With SevenNet-l3i5 (machine-learned potential), we obtain for the (10-10) surface of NbCo (P63/mmc) (8.6 Å film) an E_surf of 2.04 J/m². Calculations on the NTaW(100) surface (P4/nmm) (thickness t = 7.7 Å) with SevenNet-0 (machine-learned potential) yield an E_surf of 2.75 J/m².